Calculated properties

Neutral Va_{Se} in TiSnS₃Se (No. 156) (24-atom supercell, elemental reference states) was studied in r2SCAN+D3(BJ), where its formation enthalpy equals 1.51 eV.
Neutral Va_{Ta} in TaNiSi (No. 216) (24-atom supercell, elemental reference states) was studied in PET-OMat-S (machine-learned potential), where its formation enthalpy equals -1.08 eV.
Within DFT (PBEsol), neutral In_{Sb} in In₂Al₂As₃Sb (No. 160) (32-atom supercell, elemental reference states) is found to have a formation enthalpy of 0.76 eV.
Within DFT (r2SCAN), neutral Hᵢ in hcp hafnium metal (No. 194) (36-atom supercell, elemental reference states) (remark: doubtful: it includes the strain energy of another functional's geometry) is found to have a formation enthalpy of -0.37 eV.